According to r2SCAN, a (10-1)-oriented surface of Y5HfN6 (C2/m, No. 12) has a work function of 1.82 eV.